Computed values

1. Ni7Cu2 in P-31m: PET-OMat-S (machine-learned potential) E_f 0.02 eV/atom
2. BaCe2O4 in Cmcm: MACE-MPA-0 (machine-learned potential) E_f -3.22 eV/atom
3. Hf4CO in I41md: HSE06 (remark: doubtful: it includes the strain energy of another functional's geometry) E_f -1.24 eV/atom
4. WPo3Se8 in R-3m: rev-vdW-DF2 E_f -0.07 eV/atom
5. ordered Ga0.2Al0.8P0.8As0.2 in R3m: HSE06 (remark: doubtful: it includes the strain energy of another functional's geometry) E_f -0.66 eV/atom
6. Lu3ZrRu4 in C2/m: r2SCAN E_f -0.56 eV/atom
7. BaLi2GeSSe3 in P1: HSE06 E_f -1.32 eV/atom
8. NaLaNb2O6 in P4/mmm: r2SCAN E_f -3.00 eV/atom
9. Y2Pt5P2 in P4/mmm: HSE06 E_f -1.18 eV/atom
10. ScNi2InN in P4/mmm: RPA@r2SCAN E_f -0.38 eV/atom
11. Ag5Al3 in C2/m: PET-OMat-S (machine-learned potential) E_f -0.07 eV/atom
12. Ni4CuAgIn6 in P2/m: BEEF-vdW E_f -0.07 eV/atom
13. WSeTe in P1: r2SCAN+D3(BJ) E_f -0.30 eV/atom
14. ordered MnGa0.2Al0.8 in P4/mmm: r2SCAN E_f -0.26 eV/atom
15. FeIr4Zn2Sn in P4/mmm: HSE06 (remark: doubtful: it includes the strain energy of another functional's geometry) E_f -0.35 eV/atom
16. NiRuAl3 in Cmmm: HSE06 (remark: doubtful: it includes the strain energy of another functional's geometry) E_f -0.68 eV/atom
17. Sr4SbPBr2 in P21/m: r2SCAN E_f -1.80 eV/atom
18. ordered AlSe0.5S0.5 in P21/m: r2SCAN (remark: doubtful: it includes the strain energy of another functional's geometry) E_f -0.93 eV/atom
19. K5LiSbAs in R3m: LAK (remark: doubtful: it includes the strain energy of another functional's geometry) E_f -0.48 eV/atom
20. Fe3Co2PtNi6 in Pm: SCAN (remark: doubtful: it includes the strain energy of another functional's geometry) E_f -0.13 eV/atom
21. HfZr2PtAu2Al3 in Amm2: optB88-vdW E_f -0.82 eV/atom
22. Pd5AuIn4 in P4/mmm: PBEsol E_f -0.46 eV/atom
23. Ti2Pd3 in Cmcm: PBEsol E_f -0.62 eV/atom
24. TiO in P-62m: LDA (remark: doubtful: it includes the strain energy of another functional's geometry) E_f -3.00 eV/atom; vs observed: TiO (phase not stated): formation enthalpy = -542.9 kJ/mol (298 K)